Calculated properties

Compound	System	Theory	Remark	Result
wurtzite ZnO with Mg on 50% of the cation sites, with the dopants filling adjacent basal planes in turn	stress-free, Zn24Mg24O48 cell	r2SCAN+rVV10	-	Mg effective coordination number 4.0; mean bond length around Mg 1.964 Å; Zn effective coordination number 4.0; mean bond length around Zn 1.973 Å; O effective coordination number 4.0; mean bond length around O 1.969 Å
HfO2 + 3.12 at.% Mg (cation basis), orthorhombic Pbca, antipolar, with 1.56% of O sites empty to balance the dopant charge	coherent with the (001) plane of the polar phase at +1% biaxial strain, in its own most stable orientation, one SQS supercell (Hf31MgO63)	r2SCAN+rVV10	-	Mg effective coordination number 5.9; mean bond length around Mg 2.136 Å; Hf effective coordination number 6.8; mean bond length around Hf 2.135 Å; O effective coordination number 3.4; mean bond length around O 2.133 Å
Mg-doped polar orthorhombic ZrO2 (Pca2₁) with Mg on 3.12% of cation sites and charge-compensating vacancies on 1.56% of O sites	coherent with the (111) plane of the polar phase at +2% biaxial strain, in its own most stable orientation, one SQS supercell (Zr31MgO63)	r2SCAN+rVV10	-	Mg effective coordination number 5.3; mean bond length around Mg 2.116 Å; Zr effective coordination number 6.5; mean bond length around Zr 2.150 Å; O effective coordination number 3.3; mean bond length around O 2.150 Å
P21/c monoclinic phase of Hf0.5Zr0.5O2 with Mg dopants at 6.25% of cation sites and charge-neutralizing O vacancies at 3.12% of sites	fully relaxed Hf15Zr15Mg2O62 supercell, one special quasi-random structure	r2SCAN+rVV10	-	Mg effective coordination number 5.7; mean bond length around Mg 2.107 Å; Hf effective coordination number 6.6; mean bond length around Hf 2.120 Å; Zr effective coordination number 6.5; mean bond length around Zr 2.133 Å
Hf0.5Zr0.5O2 + 3.12 at.% Mg (cation basis), orthorhombic Pbca, antipolar, with 1.56% of O sites empty to balance the dopant charge	coherent with the (111) plane of the polar phase at 0% biaxial strain, in its own most stable orientation, one SQS supercell (Zr16Hf15MgO63)	r2SCAN+rVV10	-	Mg effective coordination number 5.9; mean bond length around Mg 2.133 Å; Hf effective coordination number 6.7; mean bond length around Hf 2.130 Å; Zr effective coordination number 6.8; mean bond length around Zr 2.151 Å
t-ZrO2:Mg (P42/nmc) with 6.25% Mg on the cation sublattice and 3.12% charge-compensating V_O on the O sublattice	coherent with the (111) plane of the polar phase at 0% biaxial strain, in its own most stable orientation, one SQS supercell (Zr30Mg2O62)	r2SCAN+rVV10	-	Mg effective coordination number 4.9; mean bond length around Mg 2.064 Å; Zr effective coordination number 6.6; mean bond length around Zr 2.150 Å; O effective coordination number 3.4; mean bond length around O 2.147 Å
cell of 16 MgO formula units in the NaCl structure with 2 Be substituting for Mg	(001)-oriented film epitaxially constrained to the NbN lattice, one special quasirandom structure, space group P1	r2SCAN+rVV10	not checked against measurements	effective coordination number (ECoN) of Mg 5.4; greatest distance of any Mg atom from its ideal site 0.23 Å; greatest distance of any O atom from its ideal site 0.31 Å
rutile TiO2 with 1 Mg for Ti and 1 interstitial Mg in 16 formula units	lowest arrangement found, stress-free, space group Cm	r2SCAN+rVV10	not checked against measurements; the rutile cell can't hold a distortion that may lower it	effective coordination number (ECoN) of Mg 5.9; greatest distance of any O atom from its ideal site 0.21 Å
rock-salt MgO with 4 Be for Mg in 16 formula units	one quasi-random cell, (001) film at 0% biaxial strain, space group P1	r2SCAN+rVV10	not checked against measurements	effective coordination number (ECoN) of Mg 5.8; greatest distance of any Mg atom from its ideal site 0.25 Å; greatest distance of any O atom from its ideal site 0.30 Å
tetragonal (P42/nmc) Hf0.5Zr0.5O2 with Mg on 6.25% of the cation sites and compensating vacancies on 3.12% of the O sites	clamped to the polar phase's (111) plane at 0% biaxial strain, in its own lowest orientation, one quasi-random Hf15Zr15Mg2O62 cell	r2SCAN+rVV10	the tetragonal cell is distorted, and is tetragonal only on average	Mg effective coordination number 5.1; mean bond length around Mg 2.051 Å; Hf effective coordination number 6.5; mean bond length around Hf 2.127 Å; Zr effective coordination number 7.0; mean bond length around Zr 2.161 Å
magnesium- and titanium-codoped wurtzite Al0.75Sc0.25N, with 8.33% and 8.33% of cation sites occupied, respectively	fully relaxed Al28Sc12Ti4Mg4N48 supercell, one special quasi-random structure	r2SCAN+rVV10	-	Mg effective coordination number 3.9; mean bond length around Mg 2.069 Å; N effective coordination number 3.8; mean bond length around N 1.943 Å
magnesium- and hafnium-codoped wurtzite Al0.67Sc0.33N, with 8.33% and 8.33% of cation sites occupied, respectively	fully relaxed Al24Sc16Hf4Mg4N48 supercell, one special quasi-random structure	r2SCAN+rVV10	-	Mg effective coordination number 3.9; mean bond length around Mg 2.081 Å; N effective coordination number 3.8; mean bond length around N 1.977 Å
P21/c monoclinic phase of ZrO2 with Mg dopants at 3.12% of cation sites and charge-neutralizing O vacancies at 1.56% of sites	fully relaxed Zr31MgO63 supercell, one special quasi-random structure	r2SCAN+rVV10	-	Mg effective coordination number 5.7; mean bond length around Mg 2.114 Å; Zr effective coordination number 6.6; mean bond length around Zr 2.138 Å; O effective coordination number 3.4; mean bond length around O 2.139 Å
tetragonal (P42/nmc) Hf0.5Zr0.5O2 with Mg on 3.12% of the cation sites, compensating vacancies on 1.56% of the O sites and uncompensated vacancies on 3.12% of the O sites	stress-free, one quasi-random Zr16Hf15MgO61 cell	r2SCAN+rVV10	the tetragonal cell is distorted, and is tetragonal only on average	Mg effective coordination number 5.2; mean bond length around Mg 2.118 Å; Hf effective coordination number 6.5; mean bond length around Hf 2.129 Å; Zr effective coordination number 6.4; mean bond length around Zr 2.150 Å
Mg-doped rocksalt ZnO with 75% of the cation sites substituted	fully relaxed Mg36Zn12O48 supercell, one special quasi-random structure	r2SCAN+rVV10	-	Mg effective coordination number 6.0; mean bond length around Mg 2.100 Å; Zn effective coordination number 6.0; mean bond length around Zn 2.122 Å; O effective coordination number 6.0; mean bond length around O 2.105 Å
ZnO in the flat-layer P6_3/mmc-type hexagonal structure (planarity imposed), 58.3% of cation sites occupied by Mg	fully relaxed Mg28Zn20O48 supercell, one special quasi-random structure	r2SCAN+rVV10	-	Mg effective coordination number 4.9; mean bond length around Mg 2.032 Å; Zn effective coordination number 4.8; mean bond length around Zn 2.044 Å; O effective coordination number 4.8; mean bond length around O 2.037 Å
Mg-doped polar orthorhombic ZrO2 (Pca2₁) with Mg on 9.38% of cation sites and charge-compensating vacancies on 4.69% of O sites	fully relaxed Zr29Mg3O61 supercell, one special quasi-random structure	r2SCAN+rVV10	a more distorted form of the stress-free polar phase is lower	Mg effective coordination number 5.2; mean bond length around Mg 2.081 Å; Zr effective coordination number 6.5; mean bond length around Zr 2.136 Å; O effective coordination number 3.4; mean bond length around O 2.133 Å
wurtzite AlN co-doped with 12.5% Mg and 12.5% Hf on the cation sublattice, with the dopants filling adjacent basal planes one after another	relaxed lattice, Al36Mg6Hf6N48 simulation cell	r2SCAN+rVV10	-	Mg effective coordination number 3.9; mean bond length around Mg 2.014 Å; Al effective coordination number 4.0; mean bond length around Al 1.910 Å; Hf effective coordination number 3.9; mean bond length around Hf 2.006 Å
wurtzite ZnO with 66.7% Mg on the cation sublattice	(0001) film, in-plane biaxial strain 0%, a single quasi-random Mg32Zn16O48 configuration	r2SCAN+rVV10	-	Mg effective coordination number 4.0; mean bond length around Mg 1.965 Å; Zn effective coordination number 4.0; mean bond length around Zn 1.976 Å; O effective coordination number 4.0; mean bond length around O 1.969 Å
anatase polymorph of TiO2 with 1 Mg and 2 Ta incorporated substitutionally at Ti sites for every 16 formula units	most stable ordering identified (P-4m2), optimized at zero stress	r2SCAN+rVV10	not checked against measurements	effective coordination number (ECoN) of Mg 5.7; greatest distance of any Mg atom from its ideal site 0.00 Å; mean bond distance around Ta 1.969 Å; shortest Ta bond length 1.923 Å; effective coordination number (ECoN) of Ta 5.9; greatest distance of any Ta atom from its ideal site 0.04 Å